Task: estimate the r2SCAN result for an O atom (bonded to 4 Zn; 2.98 Å from the defect) at an O vacancy (charge 0; the missing O was bonded to 4 Zn; nearest metals Zn at 1.4 Å, Zn at 1.7 Å, Zn at 2.1 Å, Zn at 2.5 Å and Zn at 3.6 Å) in amorphous In-Zn oxide (In:Zn = 1:5) (remark: not checked against measurements; a learned potential made the glass; with the core hole its sign may differ).
Answer: initial-state chemical shift of the O 1s binding energy from its mean in the defect-free film 0.52 eV and initial-state chemical shift of the O 1s XPS binding energy from the same atom's defect-free value 0.40 eV

Q: What does r2SCAN with half a core hole give for an O atom (neighbours Ga at 1.92 Å (which has 4 O), In at 2.11 Å (5 O), In at 2.25 Å (6 O), In at 2.45 Å (5 O)) in a-InGaZnO (In:Ga:Zn = 2:1:1) (defect-free, quenched sample 3, 1 eV broadening, energy scale calibrated to ZnO's measured peak) (remark: not checked against measurements; a learned potential made the glass)?
A: The O K-edge σ_abs at peak 1 of 4 is 1.23 Mb, the cross section at the 2nd of 4 maxima in the O K-edge NEXAFS is 1.02 Mb, the absolute height of the 3rd of 4 oxygen K-edge absorption peaks is 0.81 Mb and the maximum cross-section of the 4th of 4 peaks in the O K-edge absorption spectrum is 0.63 Mb.

Task: estimate the PBEsol + non-self-consistent spin-orbit coupling on rescaled r2SCAN geometries result for a free-standing 3.05 nm thick (110) film of cubic Nb (niobium) [Im-3m, No. 229] (13 atomic layers, 300 K, current along [001]) (remark: not checked against measurements).
Answer: G_ball/W (ΔE_F = -0.2 eV) 74.8 G₀/nm, G_ball/W (ΔE_F = -0.1 eV) 73.6 G₀/nm, G_ball/W (ΔE_F = +0.1 eV) 64.2 G₀/nm and G_ball/W (ΔE_F = +0.2 eV) 58.5 G₀/nm

Q: What does r2SCAN give for the fcc Ir(111) / 27.8 O atoms per nm² / fcc Ir(111) junction (listed from the bottom up, close-packed rows parallel, the two leads twinned) (remark: an idealized interface)?
A: The mean Bader charge of the interlayer's O atoms is -0.86 e and the d_min(O-Ir) is 1.86 Å.